First-principles data

the aqueous cleavage of the Ge-Ge bond of Ge(SiH3)2(OH)-GeH3 (a cluster model of SiGe) by water, 3 further explicit waters, in pure water, associative path | PBE0-D3(BJ)/SMD//B3LYP-D4 (remark: this method missed its lab check) | Gibbs energy of the reactant complex relative to the separated reactants (25 °C) 10.6 kJ/mol | Gibbs energy of the first intermediate relative to the separated reactants (adduct, 25 °C) 124.8 kJ/mol | Gibbs energy of the second transition state relative to the separated reactants (Ge-Ge breaks, 25 °C) 141.4 kJ/mol | Gibbs energy of the second intermediate relative to the separated reactants (with the bond broken and a new group on the center, 25 °C) 137.6 kJ/mol | Gibbs energy of the third intermediate relative to the separated reactants (with the bond broken and a new group on the center, 25 °C) 131.3 kJ/mol | Gibbs energy of the product complex relative to the separated reactants (25 °C) 29.9 kJ/mol
rupture of the Si–Br bond on acid (H3O⁺) hydrolysis of SiH3-Br in water, extra explicit waters: 3, etchant: 1 M, mechanism: associative | r²SCAN-D4/SMD//B3LYP-D4 (remark: this method missed its lab check; rough, as its top isn't a saddle; probably too high, as the hydronium must stay beside the bond) | Gibbs energy barrier at 25 °C (largest rise from the reactants or any minimum reached first) 54.3 kJ/mol | log10 of the Eyring rate per bond in s⁻¹ (25 °C, 1 mol/L of etchant) 3.3
dissociative electron attachment to gas-phase MoH(CO)5 yielding Mo(CO)5⁻ + H | B2GP-PLYP-D3(BJ)//ωB97X-D3(BJ) (remark: not checked against measurements) | thermochemical threshold energy at 0 K -0.59 eV
gas-phase CF3CHO fragmentation yielding CF3 and HCO, parent molecule: trifluoroacetaldehyde | r²SCAN-D4//ωB97X-D3(BJ) (remark: not checked against measurements) | bond dissociation energy at 0 K 3.23 eV
amorphous In-Zn-O with In:Zn = 1:3, O atom (neighbours Zn at 1.98 Å (which has 4 O), Zn at 1.99 Å (4 O), Zn at 2.06 Å (3 O), In at 2.10 Å (5 O); 2.74 Å from the defect) at an O vacancy (charge 0; the missing O was bonded to 2 In and 2 Zn; nearest metals Zn at 1.6 Å, Zn at 1.8 Å, In at 1.9 Å, In at 2.8 Å and Zn at 2.9 Å), convolved with a 1 eV broadening function, energies calibrated on the observed peak of ZnO | r²SCAN with half a core hole (remark: such values missed their lab check; a learned potential made the glass) | onset of the O K-edge absorption (where the cross-section reaches 0.25 Mb) 531.35 eV | centroid of the O K-edge absorption (over 528 to 548 eV) 538.72 eV | peak energy of the O K-edge absorption (1st of 3 peaks) 533.4 eV | peak energy of the O K-edge absorption (2nd of 3 peaks) 535.6 eV | peak energy of the O K-edge absorption (3rd of 3 peaks) 538.9 eV
an adatom of Au on free-standing monolayer 1T-HfSe2 | r²SCAN+rVV10 (remark: not checked against measurements) | binding energy of the free neutral atom to the sheet (positive if bound) 1.58 eV
slab model of the orthorhombic Pca21 HfO2 (011) surface (free-standing, 12 cation layers), polar axis [001], no adsorbates | LDA on r²SCAN+rVV10 geometries (remark: not checked against measurements; includes the effect of the field from its faces' net charge; it may have no barrier to the lower form; only metastable) | excess energy per surface area (mean of both faces, relative to the crystal) 2.247 J/m² | energy relative to the bulk monoclinic (P21/c) phase 482.5 meV per cation
gas-phase dissociative electron attachment e⁻ + SnMe3Et → SnMe2Et + CH3⁻ | ωB97M-V//ωB97X-D3(BJ) (remark: not checked against measurements) | thermochemical threshold energy at 0 K 2.93 eV
OH-terminated α-cristobalite SiO2(101), 4.9 single SiOH/nm², reaction O-SiHCl2* + H2O + H2O → O-SiHCl(OH)* + HCl + H2O (co-reactant's ligand exchange; following O-H* + SiHCl3 → O-SiHCl2* + HCl; the grafted Si is bonded to one O of the surface), in-plane supercell area 1.63 nm² | r²SCAN+rVV10 | lower bound on the transition state's imaginary frequency 75 cm-1
fragmentation of gaseous MoOF⁺ to MoO⁺ and a neutral F atom | ωB97M-V//ωB97X-D3(BJ) (remark: not checked against measurements; a ground state's spin is unsure) | dissociation energy at 0 K 5.15 eV
polar orthorhombic (Pca21) HfO2 with Mg on 3.12% of the cation sites and compensating vacancies on 1.56% of the O sites, (001) film at -3% biaxial strain, one quasi-random Hf31MgO63 cell, single domain, axis 1 the long one and 3 along the polarization as counted from fluorite | DFT (PBEsol) (remark: not checked against measurements) | piezoelectric constant d33,f of a clamped film (along its normal) -0.56 pm/V
bare W(110) surface, reaction C2H5O* → C2H4O + H* at a full inhibitor layer of ethanol (bound by EtOH → C2H5O* + ½ H2; 6.7 per nm²), in-plane cell area 1.48 nm² | transition-state theory on optB88-vdW//r²SCAN+rVV10 (remark: r2SCAN+rVV10 missed its lab check on layers' densities and losses; the loss may only thin the layer; with estimated vibrations) | log10 of the net rate per site in s⁻¹, ignoring competing reactions (150 °C) 1.4 | log10 of the net rate per site in s⁻¹, ignoring competing reactions (250 °C) 4.3 | log10 of the net rate per site in s⁻¹, ignoring competing reactions (350 °C) 6.2 | log10 of the net rate per site in s⁻¹, ignoring competing reactions (450 °C) 7.5